According to HSE06 hybrid DFT, CrScAsO6 [P4_2nm] has a largest sphere-integrated Cr moment magnitude of 1.74 μ_B.